First-principles data

DFT (PBEsol) predicts that randomly placed interstitial C atoms in scandium trialuminide [No. 221] (12.0 for every 100 atomic sites of the perfect crystal) has a density ρ of 3.07 g cm⁻³ and a volumetric strain with respect to the ideal crystal with an equal number of sites (error bar of at least 0.5 percentage points) of 5.0 %.
harmonic transition-state theory on optB88-vdW//rev-vdW-DF2 gives the reaction C₂H₅(a) → C₂H₄(a) + H(a) on δ-Ni₂Si(100), Ni termination, b < a < c axis convention (remark: the same calculation in rev-vdW-DF2 missed its lab check on barriers) a log10 of the rate constant of the forward reaction in s⁻¹ at 200 °C of 10.4, a log10 of the rate constant of the forward reaction in s⁻¹ at 300 °C of 10.9, a log10 of the rate constant of the forward reaction in s⁻¹ at 400 °C of 11.3 and a log10 of the reverse rate coefficient in s⁻¹ per surface site at 300 °C, for unit coverages of the reacting species of 8.6.
transition-state theory on rev-vdW-DF2//r2SCAN+rVV10 predicts that butylphosphonic acid adsorbed on bare Ru(0001) (1.01 nm² cell, gas at 10 Pa) (remark: this method missed its lab check on desorption) has a log10 θ_eq of the intact molecule at 250 °C, neglecting reactions of -0.9.
RPBE gives an interstitial phosphorus impurity at the Σ3 (111)[11̄0] symmetric tilt grain boundary in body-centered cubic tungsten (uniaxial tensile strain along the GB normal at 0 K with fixed transverse dimensions, one phosphorus atom per 0.17 nm² of GB, bicrystal of 30 sites, 4.5 Å wide at its narrowest, 14 Å between GBs) (remark: not checked against measurements; a rearranged structure's, as its atoms slid first; usually a few % past an instability) a maximum normal stress in a first-principles tensile test of 23.3 GPa.
PBE0-D3(BJ)//ωB97X-D3(BJ) gives the electron-induced breakup of a free CH₂(SiCl₃)₂ molecule into structurally rearranged SiCl₃CHSiCl₃⁺, a neutral hydrogen atom and 2 outgoing electrons (parent molecule: bis(trichlorosilyl)methane) (remark: not checked against measurements) a thermochemical threshold at 0 K of 12.85 eV.
TASK on r2SCAN+rVV10 geometries predicts that 2H-MoSe2 (P63/mmc) with P on 1.56% of the Se sites (5.0×10²⁰ cm⁻³) (bulk layered crystal, periodic array of neutral dopants, at the undoped r2SCAN+rVV10 lattice, no spin-orbit coupling) (remark: not checked against measurements) has a ΔE on doping of the lowest split VBM level of -0.524 eV, a weight of the lowest split VBM level in the spectral function of 9 %, a valence band edge shift due to doping (second split component from the bottom) of 0.096 eV and a spectral weight w of the second-lowest-lying state split from the VB edge of 90 %.
harmonic transition-state theory on rev-vdW-DF2 predicts that the reaction Mo((CH3)3CN)2(N(CH3)2)N* → Mo((CH3)3CN)2(N(CH3)2)* + N* on Mo/N-terminated β-Mo2N(001) (remark: this method missed its lab check on barriers; the program warned about an electronic state) has a log10 of the rate constant of the forward reaction in s⁻¹ at 200 °C of 2.4, a log10 of the rate constant of the forward reaction in s⁻¹ at 300 °C of 4.3, a log10 of the rate constant of the forward reaction in s⁻¹ at 400 °C of 5.6 and a log10 of the reverse rate coefficient in s⁻¹ per surface site at 300 °C, for unit coverages of the reacting species of 2.4.
r2SCAN+rVV10 predicts that wurtzite GaN with 8.33% Lu on the cation sublattice ((0001) film, -1% epitaxial strain, one Ga₄₄Lu₄N₄₈ SQS supercell) (remark: not checked against measurements) has a static dielectric constant perpendicular to c at fixed strain of 9.58 and an ε_∥(0) for E ∥ c at fixed strain of 10.89.
rev-vdW-DF2//r2SCAN+rVV10 predicts that the reaction O-H* + MoO2Cl2 → O-MoOCl2(OH)* at a full inhibitor layer of ethanol (bound by EtOH + OH* → C2H5O* + H2O; 4.7 per nm²), less one molecule per cell, on amorphous Ta₂O₅ with 4.7 OH per 100 Å² of surface (1.27 nm² periodic slab model) (remark: not checked against measurements; one patch of a glass that a learned potential made; the slab has a lower form) has a transition-state level, with the zero of energy at the separated reactants of -0.34 eV, a transition-state energy relative to the adsorbed state of 0.56 eV, a transition-state energy difference between the inhibited and uninhibited surfaces (inhibited − uninhibited, each at its best site) of 1.09 eV and an adsorbed-product state energy with respect to the isolated reactants of -0.51 eV.
RPBE ΔSCF on r2SCAN+rVV10 geometries predicts that an F atom (in CF; bonded to C) of reacted CF3 (split into CF (on Ru) and 2 × F (on Al and Ru)) on clean RuAl(110) (coverage = 1.00/nm2) (remark: not checked against measurements; other products may be lower) has a F 1s binding energy shift relative to F bonded to H in gas-phase HF (work function of the adsorbate-free surface added) of -1.99 eV.
RPBE//rev-vdW-DF2 predicts that TiF₄(ads) + AlCl₂(ads) → AlCl₂F(ads) + TiF₃(ads) on Al-terminated γ-TiAl(110) has an activation energy relative to the separately adsorbed reactants of 0.59 eV.
DFT (PBEsol) predicts that the P21/c monoclinic phase of Hf₀.₅Zr₀.₅O₂ with Sr dopants at 3.12% of cation sites and charge-neutralizing O vacancies at 1.56% of sites (Zr₁₆Hf₁₅SrO₆₃ SQS supercell, one configuration, matched to the polar phase's (111) plane at +3% biaxial strain, own lowest-energy orientation) (remark: not checked against measurements) has a mean static dielectric constant at fixed strain of 20.9, a clamped static out-of-plane κ for a long axis about 55° and a 2-fold axis about 55° to the film normal, the normal lying in the obtuse angle of 21.3, an orientationally averaged ε_∞ of 5.21, an ε_min^S (static, smallest principal value) of 17.1, a middle eigenvalue of the static dielectric tensor at fixed strain of 22.0 and a maximum principal value of the clamped static dielectric tensor (constant strain) of 23.6.
DFT (r2SCAN) predicts that a Ga atom (bonded to 4 O; 3.20 Å from the defect) at an O vacancy holding one H (charge +1; as H on metal; the missing O was bonded to 2 In, 1 Ga and 1 Zn; nearest metals In at 2.1 Å, Zn at 2.2 Å, Ga at 2.2 Å, In at 2.8 Å and Ga at 3.3 Å) in amorphous phase of InGaZnO₄ (3 K/ps quench) (remark: not checked against measurements; a learned potential made the glass; includes a lasting rearrangement of the glass; without the cell's charged background, about 0.2 eV higher per unit of positive charge; with the core hole its sign may differ) has a Ga 1s XPS binding energy shift (initial-state approximation) referenced to the mean of all Ga sites in the defect-free film of 0.23 eV and a defect-induced initial-state shift in the Ga 1s binding energy of the same atom of 0.24 eV.
HSE06-D3(BJ)//r2SCAN+rVV10 predicts that the reaction O-H* + HfCl4 → O-HfCl3* + HCl at a full inhibitor layer of acetic acid (bound by AcOH + OH* → C2H3O2* + H2O; 4.1 per nm²), less one molecule per cell, on amorphous MoO3 with 4.1 OH per nm² (a model of molybdenum's native oxide) (1.46 nm² cell) (remark: not checked against measurements; a structure isn't fully relaxed; from a constrained structure, not a true saddle; one patch of a glass that a learned potential made; the reference layer relaxed to a lower form; the true top may be higher) has a transition-state level, with the zero of energy at the separated reactants of -0.82 eV, a transition-state energy relative to the adsorbed state of 0.37 eV and a transition-state energy difference between the inhibited and uninhibited surfaces (inhibited − uninhibited, each at its best site) of -0.31 eV.
DFT (r2SCAN) gives interstitial H near the interface of SiO₂ on the polar faces of 4H-SiC (1.5 Å into the amorphous SiO2 from interface 2, the C face, (000-1), of 4H-SiC against SiO2, bonded to 2 O at charge +1, bonded to 1 O at charge -1, Fermi level at the VBM of 4H-SiC, against H2 molecules) (remark: one site in one model; includes a wider rearrangement of the stack; the H stays a proton, with its electrons on the stack's own atoms; not converged with the cell's size; its depth differs with its charge; not checked against measurements) an E_f (q = -1) of 1.94 eV.
r2SCAN ΔSCF predicts that an In atom (with a share of the trapped electrons; neighbours O at 2.15, 2.15 and 2.38 Å; nearest metal In at 3.22 Å; 2.46 Å from the defect) at an O vacancy holding one H (charge -1; as H on metal; the missing O was bonded to 2 In and 1 Ga; nearest metals Ga at 1.9 Å, In at 2.2 Å, In at 2.5 Å, In at 3.5 Å and In at 3.7 Å) in non-crystalline In–Ga–Zn oxide with [In]:[Ga]:[Zn] = 3:1:1 (remark: not checked against measurements; a learned potential made the glass; it may ionize in a larger cell; metals trap two of the electrons, and in HSE06 such forms are almost never as stable as charge +1; without the cell's charged background, about 0.2 eV higher per unit of positive charge) has an In 3d XPS binding energy shift vs. the mean over In atoms in the defect-free film of -0.98 eV.
LAK predicts that C15 LaPt2 [Fd-3m] (r2SCAN structure) has an areal ballistic conductance for transport normal to the (001) plane of 0.281 ×10¹⁵ S/m², an areal ballistic conductance for transport normal to the (110) plane of 0.295 ×10¹⁵ S/m² and an areal ballistic conductance for transport normal to the (111) plane of 0.302 ×10¹⁵ S/m².
DFT (PBEsol) gives titanium nitride [No. 225] (biaxial tension, ε_xx = ε_yy, σ_zz = 0, z ⊥ (100)) (remark: past the first instability in r2SCAN) an average biaxial true stress at 18% equibiaxial strain of 41.5 GPa and an average biaxial true stress at 20% equibiaxial strain of 40.6 GPa.
RPBE//rev-vdW-DF2 predicts that the breakdown of surface-bound CH₃ to adsorbed CH₂ and one H adatom on iridium (111) precovered with 7.8 × 10¹⁴ CH₃/cm² (periodic surface cell of 1.03 square nanometres) (remark: not checked against measurements; the layer rearranges into a higher form than its reference, and a lower one may exist; an adsorbed state may be short-lived) has a reaction energy E_rxn, non-interacting separate adsorbates of 0.15 eV.
hybrid DFT (HSE06) gives interstitial oxygen in amorphous gallium zinc oxide (Ga:Zn = 2:1) (relative to (1/2)O₂ with E_F at the CB minimum, site whose relaxed q = 0 state is a peroxy group, bonds in Å: first O to Ga 1.89 and Zn 2.22, second O to Ga 1.86 and Zn 2.05) (remark: a learned potential made the glass; not checked against measurements, and a related check on crystals missed; one site in one model) an E_f (q = 0) of 1.09 eV and an E_f (q = -2) of -2.24 eV.
LAK + Boltzmann transport with a constant mean free path predicts that CdHf₂ [No. 139] (relaxed using the r2SCAN functional) (remark: the same calculation in r2SCAN missed its lab check; a component's sign depends on the scattering that is assumed) has a low-field Hall coefficient R_0 for H ∥ a at T = 295 K of 10.5 ×10⁻¹⁰ m³/C, an ordinary part of the weak-field Hall coefficient at 295 K for H//c (R_H < 0 if electron-like) of -3.32 ×10⁻¹⁰ m³/C and a direction-averaged ordinary low-field Hall coefficient R_H at 295 K (negative for electrons) of 5.92 ×10⁻¹⁰ m³/C.
r2SCAN-D4//ωB97X-D3(BJ) predicts that the gas-phase dissociative electron attachment e⁻ + SiH2(OEt) → SiH2⁻ + OEt (remark: not checked against measurements; a structure keeps a stray imaginary mode) has a thermochemical threshold at 0 K of 2.44 eV.
PBE0-D3(BJ)//ωB97X-D3(BJ) predicts that the post-reactive complex for TiCl₄ + AlH(CH₃)₂ → TiHCl₃ + Al(CH₃)₂Cl (ligand exchange, gas phase) (singlet state) (remark: not checked against measurements) has a H(298 K) − ΣH(free reactants, 298 K) of -82.7 kJ/mol.
PBE0-D3(BJ)//ωB97X-D3(BJ) gives gaseous Rh(hfac) (name: (hexafluoroacetylacetonato)rhodium) (remark: not checked against measurements; a ground state's spin is unsure) an ionization energy without geometry relaxation of 8.59 eV, an adiabatic ionisation potential (AIP) of 8.01 eV, a vertical electron affinity EA_v of 1.54 eV and an adiabatic electron affinity of 1.72 eV.
r2SCAN on r2SCAN+rVV10 geometries gives a surface Mo atom (bonded to 2 O and 10 Mo, and to N of the adsorbate; 1.0 Å below the adsorbate-free surface's top heavy atom) beside intact adsorbed imidazole on Mo(110), with half a layer of O in threefold hollows (2×1) (coverage 0.89 per nm²) (remark: at best metastable, as a reacted form is lower) a Bader effective charge of molybdenum in the ground state of 0.79 e and a q_Bader(Mo) with the core hole (hole charge included) of 0.32 e.
PBE0-D3(BJ)/SMD//B3LYP-D4 with no outer waters predicts that the aqueous conversion of [Hf(C6H4O2)(OH)3(H2O)]⁻ (distorted octahedral, singlet, ligand bound by 2 phenolic O) to [Hf(C6H4O2)(OH)3]⁻ (trigonal bipyramidal, singlet, ligand bound by 2 phenolic O) (balanced by liquid water; ligand, in any protonation state: catecholate) (remark: not checked against measurements) has a ΔG⦵ at 25 °C of 6.5 kJ/mol.
r2SCAN+rVV10 gives the reaction SiCl2(g) + H* → SiHCl2* (insertion in a surface bond) at a surface C atom on 4H-SiC (0001̄) surface with all dangling bonds capped by H (0.98 nm² simulation cell) a ZPE contribution to the surface reaction barrier E_a, referenced to the adsorbed reactant of -0.09 eV, a zero-point energy correction to the transition-state energy relative to the separated reactants of -0.10 eV, a zero-point vibrational energy (ZPVE) correction to the adsorption energy of the reactant before it reacts of -0.01 eV and a zero-point energy correction to the reaction energy from the separated reactants to the product of 0.01 eV.
DFT (PBEsol) gives Ge on Ta's site at the 1/2⟨111⟩ edge dislocation in tantalum [No. 229] (b = 1/2⟨111⟩, line direction ⟨112⟩, slip plane (110), defect spacing of 8.0 Å along the line) a bulk value of the shortest Ge bond length of 2.84 Å and a Löwdin charge of Ge in the bulk of -0.45 e.
ωB97X-D3(BJ) gives the gas-phase oxidative addition RuCl4 + H2 → RuH2Cl4 a second-reactant H-H bond length for the bond that reacts of 0.76 Å and a H–H Mayer BO (reacting bond of reactant 2) of 1.00.
DFT (r2SCAN) predicts that the 9 O atoms (those within 4 Å of the defect) at interstitial H (charge -1; as H on metal; nearest metals In at 1.9 Å, In at 2.0 Å, Zn at 3.1 Å, Zn at 3.3 Å and Zn at 3.5 Å) in amorphous In-Ga-Zn oxide (In:Ga:Zn = 2:1:2) (remark: not checked against measurements; a learned potential made the glass; usually not the lowest form at this charge; includes a lasting rearrangement of the glass; without the cell's charged background, about 0.2 eV higher per unit of positive charge) has a mean O 1s binding energy shift in the initial-state approximation, relative to the same atoms without the defect of -0.10 eV.
r2SCAN on r2SCAN+rVV10 geometries gives a free-standing (101) slab of monoclinic (P21/c) HfO₂ with 8 cation layers (2 H₂O(ads) per side per cell, cell area 41 Å²) (remark: not checked against measurements) an excess energy over the bulk monoclinic (P21/c) polymorph and free H₂O molecules at 0 K of 105.9 meV per cation.
HSE06 on r2SCAN geometries predicts that an O atom (bonded to 4 Zn; 3.11 Å from the defect) at an O vacancy holding two H (charge 0; as two H on metals; the missing O was bonded to 1 Ga and 2 Zn; nearest metals Zn at 1.8 Å, Zn at 1.9 Å, Ga at 2.4 Å, Zn at 3.3 Å and Ga at 3.3 Å) in non-crystalline In–Ga–Zn oxide with [In]:[Ga]:[Zn] = 1:1:4 (remark: such values missed their lab check; a learned potential made the glass; the sign means little, as η is near 1) has a nuclear quadrupole coupling constant C_Q of ¹⁷O of -2.31 MHz.